Computed values

According to r²SCAN+SOC, TlCuTiTe3 (No. 11) (remark: doubtful: it includes the strain energy of another functional's geometry) has an enthalpy of formation of -0.53 eV per atom. According to PET-OMat-S (machine-learned potential), MgMnBi2S4Cl2 (No. 12) (remark: not the ground state) has an enthalpy of formation of -0.89 eV per atom. According to DFT (r2SCAN), CoAl (No. 198) has an enthalpy of formation of -0.34 eV per atom. In the lab, CoAl (CsCl type, Pm-3m) shows a formation enthalpy of -26.4 kcal/mol. According to r²SCAN+rVV10, CaNiIn2 (No. 63) (remark: doubtful: it includes the strain energy of another functional's geometry) has an enthalpy of formation of -0.44 eV per atom. At the hybrid DFT (HSE06) level, Al8N4P2SbAs (No. 6) (remark: doubtful: it includes the strain energy of another functional's geometry) shows an enthalpy of formation of -0.57 eV per atom. According to PET-OMAD-S (machine-learned potential), MgCd5La8Ge2 (I4/mmm) has an enthalpy of formation of -0.48 eV per atom. At the MACE-MPA-0 (machine-learned potential) level, Ag2AlBSe4 (No. 82) shows an enthalpy of formation of -0.33 eV per atom. According to SevenNet-l3i5 (machine-learned potential), Sr2RuH6 (Fm-3m) has an enthalpy of formation of -0.57 eV per atom.